First-principles data

In2AlP2As (space group I-4m2), +0.8% biaxial strain in the (001) plane
functional: PBEsol
remark: without LO-TO splitting
highest phonon wavenumber at q = 0 (without LO–TO splitting): 389 1/cm